Crystal; Symmetry; System; Method; Softest optical mode frequency at q = 0 (negative if unstable) [cm-1]
SrCdRuO4; I4mm; -; MACE-MPA-0 (machine-learned potential); -99.04
BaPbZr2O6; I-42m; -; MACE-MPA-0 (machine-learned potential); -67.77
Cd2Ta3; P4/mbm; -; PET-OMat-S (machine-learned potential); -53.34
InY3Al2N6; P3m1; -; PET-OMAD-S (machine-learned potential); 29.91
Os; P6_3/mmc; -; LDA; 168.8
Na4H3F; P4/mmm; +1.5% [110]/[001] shear strain; PBEsol; 100.7
Ga2NP; P-6m2; at the lattice parameters of Al2NP; rVV10; -227.6
Ge5Sn7; P3m1; -; GFN1-xTB (tight binding); 18.05
K5AgS3; P-62m; -; SevenNet-l3i5 (machine-learned potential); 20.69
CsCl-type CsBr; -; ε_biax = +2.4% in the (110) plane; PET-OMAD-S (machine-learned potential); 51.29
zinc-blende CdTe; F-43m; +1.5% biaxial strain in the (001) plane; Stillinger-Weber (force field); 166.8
HfSSe; -; sheet, +1.6% uniaxial strain along a shortest lattice vector; PBE; 99.73
MgAgZnPb; F-43m; -; SevenNet-l3i5 (machine-learned potential); 72.87
SiGe; P3m1; P = 3 GPa; PBEsol; 59.16
zinc-blende ZnS; F-43m; +1.5% [110]/[001] shear strain; WC; 287.1
CuI; P4/nmm; -; PBE+D3(BJ); 26.77
In2PAs; P-4m2; -; PBE; 58.04
NiRhAl3; P3m1; -; SevenNet-l3i5 (machine-learned potential); 173.8
MgZnO2; P-4m2; -; PBEsol; 110.9
TaZn2; Fd-3m; -; PBEsol; 103.4
AuAg3; Cmmm; -; EAM (force field); 61.51
KScNb2O6; P4/mmm; -; SevenNet-l3i5 (machine-learned potential); -249.5
Sb4N5; I4/m; -; PET-OMAD-S (machine-learned potential); -197.8
Mg3FeF8; Cmmm; -; PBEsol; 78.56